First-principles data

GGA-PBEsol run on Ni2AgCuIn2 (P3m1), (11-20) surface, 4.3 Å film finished: calculated band gap = 0.0 eV
HSE06 run on In4GaAs4N (I4/m) finished: calculated band gap = 0.0 eV
OFR2 run on Zr2N (P-3m1) finished: calculated band gap = 0.0 eV
r2SCAN+SOC run on TiNb3C2P2 (P3m1) finished: calculated band gap = 0.0 eV
HSE06 run on BaAuGa2, (001) film, about 14 Å thick (on the ordered crystal's own axes), with Cd for the outermost Ga finished: calculated band gap = 0.0 eV
HISS+SOC run on Th2N2S (11-20) (P-3m1), 15.9 Å thick finished: calculated band gap = 2.6 eV
HSE06 run on LaNi2SnP (100) (P4/nmm), 6.4 Å thick finished: calculated band gap = 0.0 eV
HSE06 run on SrAg5In (100) (I-4m2), 10.8 Å thick finished: calculated band gap = 0.0 eV
r2SCAN+rVV10 run on Fe2Co2Ni (110) (I4mm), 6.9 Å thick finished: calculated band gap = 0.0 eV
HSE06 run on WPt2Ni (I4/mmm) finished: calculated band gap = 0.0 eV
rMS-RPBEl run on CsS3 (010) (P-1), 9.1 Å thick finished: calculated band gap = 2.2 eV
r²SCAN run on HfZrTi2Mn2Ru2 (P-4m2) (remark: doubtful) finished: calculated band gap = 0.0 eV
HISS+SOC run on CsCuSe (100) (Cmcm), 5.4 Å thick finished: calculated band gap = 2.6 eV
GGA-PBEsol run on Y5PtS4 (I4/mmm) finished: calculated band gap = 0.0 eV
rMS-RPBEl run on Ti3Ru (010) (Immm), 4.4 Å thick finished: calculated band gap = 0.0 eV
TM run on Sr2Sn2Bi, (110)-oriented slab, ~9 Å thick, indexed on the ordered crystal's axes finished: calculated band gap = 0.0 eV